First-principles data

Task: estimate the r2SCAN, against HSE06's band edges result for P(S) in AgGaAl₂S₅ (#4).
Answer: acceptor ionisation energy (E_A − E_V) 0.78 eV, ionization energy of the deepest defect level, measured from the nearer band edge 0.78 eV, photon energy at the acceptor emission maximum 1.75 eV and classical barrier for nonradiative carrier capture 2.48 eV

Task: estimate the r2SCAN, against HSE06's band edges result for Zn(In) in BeIn₂S₄ (#82).
Answer: acceptor ionisation energy (E_A − E_V) 0.92 eV, ionization energy of the deepest defect level, measured from the nearer band edge 0.92 eV, photon energy at the acceptor emission maximum 1.26 eV and classical barrier for nonradiative carrier capture 0.56 eV

Q: What does r2SCAN, against HSE06's band edges give for Be(Ga) in MgGa₂SiN₄ (#31)?
A: The acceptor ionisation energy (E_A − E_V) is 0.87 eV and the ionization energy of the deepest defect level, measured from the nearer band edge is 0.87 eV.

Task: estimate the r2SCAN, against HSE06's band edges result for Zn(Ga) in NaAgGa₂O₄ (#7).
Answer: acceptor ionisation energy (E_A − E_V) 1.28 eV and ionization energy of the deepest defect level, measured from the nearer band edge 1.28 eV

Task: estimate the r2SCAN, against HSE06's band edges result for Ga on Sn's site in CaSnO3 (Pnma).
Answer: acceptor ionisation energy (E_A − E_V) 1.21 eV and ionization energy of the deepest defect level, measured from the nearer band edge 1.21 eV

Q: What does r2SCAN, against HSE06's band edges give for P on S's site in Zn3BeAlAsS4 (P1)?
A: The acceptor ionisation energy (E_A − E_V) is 0.86 eV, the ionization energy of the deepest defect level, measured from the nearer band edge is 0.86 eV, the photon energy at the acceptor emission maximum is 2.23 eV and the classical barrier for nonradiative carrier capture is 3.99 eV.

Q: What does a hydrogen-like model (on r2SCAN's band mass) give for Hᵢ in Be₄CdPo₃Te₂ (#44) (remark: a hydrogen-like estimate)?
A: The acceptor ionisation energy (E_A − E_V) is 0.05 eV and the ionization energy of the deepest defect level, measured from the nearer band edge is 0.05 eV.

Q: What does r2SCAN, against HSE06's band edges give for Hᵢ in Sc₂Mo₃O₁₂ (#60)?
A: The acceptor ionisation energy (E_A − E_V) is 4.88 eV and the formation energy of H_i⁺ at the VBM relative to H₂ gas is -2.46 eV.

Task: estimate the r2SCAN, against HSE06's band edges result for Al(Ti) in pre-perovskite PbTiO₃.
Answer: acceptor ionisation energy (E_A − E_V) 0.85 eV and ionization energy of the deepest defect level, measured from the nearer band edge 0.85 eV

Task: estimate the r2SCAN+rVV10, against HSE06's band edges result for Be(Al) in CsAlTe₂ (#15).
Answer: acceptor ionisation energy (E_A − E_V) 0.88 eV and ionization energy of the deepest defect level, measured from the nearer band edge 0.88 eV

Q: What does r2SCAN+rVV10, against HSE06's band edges give for Sb(Te) in wurtzite BeTe?
A: The acceptor ionisation energy (E_A − E_V) is 0.27 eV, the ionization energy of the deepest defect level, measured from the nearer band edge is 0.27 eV, the photon energy at the acceptor emission maximum is 2.49 eV and the classical barrier for nonradiative carrier capture is 11.10 eV.

Q: What does r2SCAN, against HSE06's band edges give for Zr(Nb) in Cu₁₅TaNb₄S₂₀ (#81)?
A: The acceptor ionisation energy (E_A − E_V) is 0.38 eV and the ionization energy of the deepest defect level, measured from the nearer band edge is 0.38 eV.

Q: What does r2SCAN, against HSE06's band edges give for Cu(Zn) in ZnGaPS (#29)?
A: The acceptor ionisation energy (E_A − E_V) is 0.87 eV and the ionization energy of the deepest defect level, measured from the nearer band edge is 0.87 eV.

Task: estimate the r2SCAN, against HSE06's band edges result for Rb(Sr) in Sr₂TeS (#166).
Answer: acceptor ionisation energy (E_A − E_V) 0.38 eV and ionization energy of the deepest defect level, measured from the nearer band edge 0.38 eV

Task: estimate the r2SCAN+rVV10, against HSE06's band edges result for Rb(Sr) in Sr₂PBr (#166).
Answer: acceptor ionisation energy (E_A − E_V) 0.78 eV, ionization energy of the deepest defect level, measured from the nearer band edge 0.78 eV, photon energy at the acceptor emission maximum 1.12 eV and classical barrier for nonradiative carrier capture 0.96 eV

Q: What does r2SCAN, against HSE06's band edges give for Zn(Ga) in perovskite DyGaO₃ (remark: 4f levels left out)?
A: The acceptor ionisation energy (E_A − E_V) is 1.50 eV and the ionization energy of the deepest defect level, measured from the nearer band edge is 1.50 eV.

Task: estimate the r2SCAN+rVV10, against HSE06's band edges result for Si(P) in InAl₂P₃ (#36).
Answer: acceptor ionisation energy (E_A − E_V) 0.73 eV and ionization energy of the deepest defect level, measured from the nearer band edge 0.73 eV

Task: estimate the r2SCAN+rVV10, against HSE06's band edges result for N(O) in ZrSnO₃ (#14).
Answer: acceptor ionisation energy (E_A − E_V) 0.69 eV and ionization energy of the deepest defect level, measured from the nearer band edge 0.69 eV

Task: estimate the r2SCAN+rVV10, against HSE06's band edges result for P(S) in AgMgAlS₃ (#9).
Answer: acceptor ionisation energy (E_A − E_V) 1.40 eV and ionization energy of the deepest defect level, measured from the nearer band edge 1.40 eV

Task: estimate the r2SCAN+rVV10, against HSE06's band edges result for C on N's site in BN (P3m1).
Answer: acceptor ionisation energy (E_A − E_V) 1.28 eV and C defect level depth (deepest level) 1.28 eV

Task: estimate the r2SCAN+rVV10, against HSE06's band edges result for Cd on In's site in In2Ga7Te9 (C2/m).
Answer: acceptor ionisation energy (E_A − E_V) 0.37 eV, ionization energy of the deepest defect level, measured from the nearer band edge 0.37 eV, photon energy at the acceptor emission maximum 1.31 eV and classical barrier for nonradiative carrier capture 2.98 eV

Task: estimate the r2SCAN, against HSE06's band edges result for Na(Cd) in Cd₃SiO₅ (#129).
Answer: acceptor ionisation energy (E_A − E_V) 0.86 eV and ionization energy of the deepest defect level, measured from the nearer band edge 0.86 eV

Task: estimate the a hydrogen-like model (on r2SCAN's band mass) result for Rb(Sr) in SrAl₂Te₄ (#97) (remark: a hydrogen-like estimate).
Answer: acceptor ionisation energy (E_A − E_V) 0.04 eV and ionization energy of the deepest defect level, measured from the nearer band edge 0.04 eV

Q: What does r2SCAN+rVV10, against HSE06's band edges give for N(O) in Sn₅Ge₃O₁₂ (#148)?
A: The acceptor ionisation energy (E_A − E_V) is 0.78 eV and the N defect level depth (deepest level) is 0.78 eV.

Q: What does r2SCAN, against HSE06's band edges give for Li(Mg) in CsDyMgSe₃ (#63) (remark: 4f levels left out)?
A: The acceptor ionisation energy (E_A − E_V) is 0.80 eV and the ionization energy of the deepest defect level, measured from the nearer band edge is 0.80 eV.

Task: estimate the a hydrogen-like model (on r2SCAN's band mass) result for Hᵢ in Cu₃Hg₃Be₃Al₂BTe₁₂ (#82) (remark: a hydrogen-like estimate).
Answer: acceptor ionisation energy (E_A − E_V) 0.03 eV and ionization energy of the deepest defect level, measured from the nearer band edge 0.03 eV

Q: What does r2SCAN+rVV10, against HSE06's band edges give for B(C) in GeSi₁₅C₁₆ (#156)?
A: The acceptor ionisation energy (E_A − E_V) is 0.69 eV, the ionization energy of the deepest defect level, measured from the nearer band edge is 0.69 eV, the photon energy at the acceptor emission maximum is 2.12 eV and the classical barrier for nonradiative carrier capture is 3.75 eV.

Q: What does r2SCAN, against HSE06's band edges give for Hᵢ in Mg₇SnTe₈ (#216)?
A: The acceptor ionisation energy (E_A − E_V) is 0.38 eV, the ionization energy of the deepest defect level, measured from the nearer band edge is 0.38 eV and the ΔE_form(H_i, q = +1) at the VBM is 1.45 eV.

Task: estimate the r2SCAN+rVV10, against HSE06's band edges result for Be(B) in B₅O₆Cl₃ (#167) (remark: relaxed again to a c axis 17% shorter than its try's).
Answer: acceptor ionisation energy (E_A − E_V) 2.72 eV and ionization energy of the deepest defect level, measured from the nearer band edge 2.72 eV

Task: estimate the r2SCAN, against HSE06's band edges result for Mg on Sc's site in ScIrO3 (R-3).
Answer: acceptor ionisation energy (E_A − E_V) 0.65 eV and ionization energy of the deepest defect level, measured from the nearer band edge 0.65 eV

Task: estimate the r2SCAN, against HSE06's band edges result for B(Si) in LiGaSi₂N₄ (#82).
Answer: acceptor ionisation energy (E_A − E_V) 1.70 eV and ionization energy of the deepest defect level, measured from the nearer band edge 1.70 eV

Task: estimate the r2SCAN+rVV10, against HSE06's band edges result for Sb on Te's site in CdBeTe2 (Pna21).
Answer: acceptor ionisation energy (E_A − E_V) 0.67 eV, ionization energy of the deepest defect level, measured from the nearer band edge 0.67 eV, photon energy at the acceptor emission maximum 1.84 eV and classical barrier for nonradiative carrier capture 3.73 eV